DFT results

We ran harmonic transition-state theory on optB88-vdW//rev-vdW-DF2 on CH$_3$OH* → CH$_2$OH* + H* on Ir(211) already carrying 9.1 × 10¹⁴ CO/cm² (1.09 nm² cell) (remark: the same calculation in rev-vdW-DF2 missed its lab check on clean surfaces' barriers) and found that its log10 of the forward rate constant in s⁻¹ (200 °C) is 2.4, its log10 of the forward rate constant in s⁻¹ (300 °C) is 4.1, its log10 of the forward rate constant in s⁻¹ (400 °C) is 5.3 and its log10 of the reaction probability per collision from the gas (300 °C, if the layer doesn't block it) is -7.0.